Simulation summary

CaIn6Sn (P4/mmm), neutral indium vacancy (VIn) (site 2 of 2), cell size N_atoms = 32 by PBEsol => density of states N(E) averaged over approximately E_F ± 0.4 eV 0.452 states/eV per atom